(0 0 1) rock-salt LuN surface, 11.8 Å film; DFT-r2SCAN; electron affinity: 2.85 eV
HfSSe [C2/m], 2D sheet, 1 layer; PBE+D3(BJ) (remark: doubtful: the k-points may have missed a band edge, or a crossing of bands); electron affinity: 5.03 eV